Task: estimate the optB88-vdW//rev-vdW-DF2 result for the Al–I scission step Al(C5H7O2)I* → Al(C5H7O2)* + I* (C5H7O2 = acetylacetonate) on Al/Ni-terminated NiAl(110) (acac: acetylacetonate) (remark: this method puts whole depositions too far uphill).
Answer: reaction energy (each species adsorbed separately) 0.21 eV

Q: What does RPBE//rev-vdW-DF2 give for CO2(a) → CO(a) + O(a) on the Ir(111) facet (remark: not checked against measurements)?
A: The reaction energy (each species adsorbed separately) is -0.36 eV.

Task: estimate the r2SCAN+rVV10 result for the reaction N-H* + Ru(EtCp)2 → N-Ru(EtCp)* + EtCpH (Ru(EtCp)2 = bis(ethylcyclopentadienyl)ruthenium) on NH-covered TiN(111) with one group on every site that the next nitrogen layer would occupy (surface cell area 0.93 nm²) (remark: not checked against measurements).
Answer: reaction energy (from the separated reactants to the separated products) 0.76 eV

Q: What does RPBE//rev-vdW-DF2 give for cyclo[C(C(CH)(CH3))CHCHC(CH2)CHCH]* + O* → cyclo[C(C(C)(CH3))CHCHC(CH2)CHCH]* + OH* on Ru(0001) (remark: not checked against measurements)?
A: The reaction energy (each species adsorbed separately) is 0.28 eV.

Q: What does HSE06-D3(BJ)//r2SCAN+rVV10 give for the etch step ClF3(g) → ClF (near the surface, with no covalent bond to it) + F (on 1 Hf and 1 O) + F (on 2 Hf) (ClF3 breaking its Cl-F bond) on clean (001)-oriented slab of monoclinic HfO2 (1.06 nm² supercell) (remark: not checked against measurements; the surface is metastable, as it has a lower form)?
A: The reaction energy (from the separated reactants to the product) is -2.50 eV.

Task: estimate the RPBE//rev-vdW-DF2 result for the reaction SiClCH3* → SiCH3* + Cl* on Si-terminated ZrSi2(021) (axes c < a < b) (remark: not checked against measurements).
Answer: reaction energy (each species adsorbed separately) -0.66 eV

Q: What does ωB97M-V//r2SCAN+rVV10 give for the reaction SiH4 → SiH3* + H* on dried amorphous SiO2 surface exposing strained Si sites (free OH density 1.4 nm⁻²) (surface cell area 1.45 nm²) (remark: not checked against measurements; one patch of a glass that a learned potential made; the slab has a lower form)?
A: The reaction energy (from the separated reactants to the adsorbed products) is -1.50 eV.

Q: What does rev-vdW-DF2 give for NBN(a) → BN(a) + N(a) on the Mo(110) facet (remark: not checked against measurements)?
A: The reaction energy (each species adsorbed separately) is -0.20 eV.

Task: estimate the RPBE//rev-vdW-DF2 result for the reaction SiH2Cl2* → SiHCl2* + H* on Si-terminated C54-TiSi2(111) (remark: not checked against measurements).
Answer: reaction energy (each species adsorbed separately) -0.44 eV

Task: estimate the optB88-vdW//r2SCAN+rVV10 result for the reaction Ru(EtCp)2 → C14H17Ru* + H* (by C-H scission; Ru(EtCp)2 = bis(ethylcyclopentadienyl)ruthenium) at a full inhibitor layer of butanethiol (bound by BuSH → C4H9* + S* + ½ H2; 2.7 per nm²), less one molecule per cell, on W (110), bare (surface cell area 1.48 nm²) (remark: not checked against measurements; a spectator ligand has slipped on or left its metal; no path to this product was searched).
Answer: reaction energy (from the separated reactants to the adsorbed products) -1.86 eV

Task: estimate the rev-vdW-DF2//r2SCAN+rVV10 result for the reaction H* + H* → H2(g) (recombinative desorption) at two neighbouring top atoms (In-H and Ga-H) on hydrogen-terminated GaN(0001) surface (H-covered to 0.75 monolayer, 1.05 nm² periodic surface cell) (remark: not checked against measurements).
Answer: reaction energy (to the separated products) 1.24 eV, reaction energy (to the adsorbed products, before desorption) 1.11 eV and desorption energy of the gaseous product 0.13 eV

Q: What does RPBE//rev-vdW-DF2 give for the reaction HI* + F* → HF* + I* on Rh(111) (remark: not checked against measurements)?
A: The reaction energy (each species adsorbed separately) is -1.96 eV.

Task: estimate the r2SCAN+rVV10 result for the reaction Si(nBu)(OH)3 → C4H11O3Si* + H* (by O-H scission, opening one of the surface's Si-N bonds; Si(nBu)(OH)3 = butyltrihydroxysilane) on amorphous Si3N4 surface with 4.3 NH2 nm⁻² and 4.3 NH nm⁻² (surface cell area 1.16 nm²) (remark: not checked against measurements; its edge-sharing tetrahedra may be unusually reactive; one patch of a glass that a learned potential made; the slab has a lower form).
Answer: reaction energy (from the separated reactants to the adsorbed products, with the surface annealed) -2.11 eV

Q: What does RPBE//rev-vdW-DF2 give for CH3O(a) → CH3(a) + O(a) on Ti5Si3(0001)-Si/Ti (remark: not checked against measurements; its magnetic state may differ from rev-vdW-DF2's; the program warned about an electronic state; an adsorbed atom has sunk below the surface)?
A: The reaction energy (each species adsorbed separately) is -2.19 eV.

Task: estimate the RPBE//r2SCAN+rVV10 result for the etch step *AlF3 + *O + HF(g) + H2O(g) → *AlF3-F + *O-H + H2O(g) (HF splitting its H-F bond over AlF3 and O, with H2O as the proton's relay) on fluorinated α-Al2O3(0001), with 15.3 bridging F per nm² (cell area 1.37 nm²) (remark: not checked against measurements; a surface atom is also pulled from its site).
Answer: reaction energy (from the separated reactants to the separated products) 0.27 eV, reaction energy (from the separated reactants to the adsorbed products, before desorption) -0.15 eV and desorption energy of the gaseous product 0.43 eV

Q: What does optB88-vdW//rev-vdW-DF2 give for the elementary step *SiHN(C(CH3)(NCH(CH3)2))(CH(CH3)2) → *iPr-amd + *SiH on δ-Ni2Si(100) (Ni-terminated, axes b < a < c) (iPr-amd: N,N'-diisopropylacetamidinate) (remark: not checked against measurements)?
A: The reaction energy (each species adsorbed separately) is -0.02 eV.

Task: estimate the RPBE//rev-vdW-DF2 result for the formation of MoCl2* and OH* from Mo(OH)Cl2* on the Mo/N-terminated (001) facet of β-phase Mo2N (remark: this method puts whole depositions too far uphill).
Answer: reaction energy (each species adsorbed separately) 0.22 eV

Task: estimate the HSE06-D3(BJ)//r2SCAN+rVV10 result for the reaction SiH2Cl* → SiHCl* + H* (decomposition of an adsorbed fragment; the group's H moves to a surface Si atom that is three or more bonds from its site, and its Si atom bonds to a surface Si atom that is two bonds from its site) at the two atoms of one dimer (Si-SiH2Cl and Ge-Cl) on otherwise clean Si(001)-2×1 (2.36 nm² cell) (remark: not checked against measurements; a bare dimer is flat rather than buckled in some state).
Answer: reaction energy -0.52 eV and reaction energy (to the product, at the best site found) -0.81 eV

Q: What does rev-vdW-DF2//r2SCAN+rVV10 give for the reaction O-H* + Hf(NMe2)4 → O-Hf(NMe2)3* + HNMe2 (Hf(NMe2)4 = tetrakis(dimethylamido)hafnium) at a full inhibitor layer of (dimethylamino)trimethylsilane (bound by SiMe3(NMe2) + H* → SiC3H9* + C2H7N; 2.5 per nm²) on disordered RuO2 adlayer on Ru(0001) with surface OH coverage of 3.8 per nm² (model of native RuOx on Ru) (surface cell area 1.57 nm²) (remark: not checked against measurements; a surface atom is drawn up, over an unknown barrier; its electronic state is in doubt; one patch of a glass that a learned potential made; the separated products may be too high)?
A: The reaction energy (from the separated reactants to the separated products) is 0.08 eV.

Q: What does rev-vdW-DF2 give for Al(N(CH3)2)(Me-amd)* → Al(N(CH3)2)* + Me-amd* on the Al/Co-terminated CoAl(110) surface (Me-amd: N,N'-dimethylacetamidinate) (remark: this method puts whole depositions too far uphill)?
A: The reaction energy (each species adsorbed separately) is 0.18 eV.

Task: estimate the rev-vdW-DF2 result for scission of surface-bound CHCHC into surface-bound CHC and CH on the Al/Sc termination of Al3Sc(111) (remark: not checked against measurements).
Answer: reaction energy (each species adsorbed separately) 0.67 eV

Q: What does optB88-vdW//rev-vdW-DF2 give for the reaction ZnCl2* → ZnCl* + Cl* on Cu(111) (remark: this method puts whole depositions too far uphill)?
A: The reaction energy (each species adsorbed separately) is -0.26 eV.

Task: estimate the HSE06-D3(BJ)//r2SCAN+rVV10 result for the ligand transfer F* + BCl3 → Cl* + BFCl2, which hands Cl to a top Zr atom (originally bonded to 5 F and 3 O; already with 2 Cl in place of as many F) on fluorinated m-ZrO2(-111), F areal density 18.0 × 10¹⁴ cm⁻² (1.33 nm² supercell) (remark: not checked against measurements; a surface atom is also pulled from its site; the starting surface has a lower form; the surface is metastable, as it has a lower form).
Answer: reaction energy (from the separated reactants to the separated products) -0.02 eV, reaction energy (from the separated reactants to the adsorbed products, before desorption) -0.36 eV and desorption energy of the gaseous product 0.34 eV

Task: estimate the RPBE//rev-vdW-DF2 result for the reaction Ir(acac)(CO)* → Ir(acac)* + CO* on Si-terminated IrSi(011) (axes b < a < c) (acac: acetylacetonate) (remark: this method puts whole depositions too far uphill).
Answer: reaction energy (each species adsorbed separately) 0.81 eV

Task: estimate the rev-vdW-DF2//r2SCAN+rVV10 result for the reaction HfCp(NMe2)3 → Hf(C5H5)(NMe2)2* + NMe2* (dissociative adsorption) on unpassivated Si(100) p(2×2) surface with buckled dimers (1.18 nm² supercell) (remark: not checked against measurements).
Answer: reaction energy (from the separated reactants to the product) -2.58 eV and reaction energy (from the separated reactants to the product, at the best site found) -3.46 eV

Task: estimate the rev-vdW-DF2 on r2SCAN+rVV10 geometries result for the reaction Si-Si + H2 → Si-H + H-Si of one molecule with one Si-Si bond in amorphous hydrogenated silicon carbide (a-SiC:H) containing 42 at.% hydrogen (Si40C44H60 model) (reaction at one typical bond 2.28 Å long, with 2 C and 2 Si around the attacked silicon and 3 C and 1 Si around the outgoing one, whose remaining bonds lie 103°, 112° and 117° from the reacting bond) (remark: the same calculation in r2SCAN+rVV10 missed its lab check on reaction energies; the glass is a bond-switching model).
Answer: reaction energy (from the free gas and the empty glass, negative if favourable) 1.02 eV

Q: What does r2SCAN+rVV10//rev-vdW-DF2 give for Hf(NH2)Br(a) → Hf(NH)Br(a) + H(a) on HfN(100)-Hf/N (remark: this method puts whole depositions too far uphill; the program warned about an electronic state)?
A: The reaction energy (each species adsorbed separately) is -0.54 eV.